Computed values

LAK on r2SCAN geometries gives an In atom (bonded to 6 O; 3.67 Å from the defect) at an O vacancy (charge 0; the missing O was bonded to 1 In, 1 Ga and 2 Zn; nearest metals In at 1.7 Å, Zn at 1.9 Å, Zn at 2.1 Å, Ga at 2.6 Å and In at 3.3 Å) in InGaZnO4 (amorphous) (remark: such values missed their lab check, which had only other elements; a learned potential made the glass) a ¹¹⁵In nuclear quadrupole coupling constant (C_Q) of 210 MHz.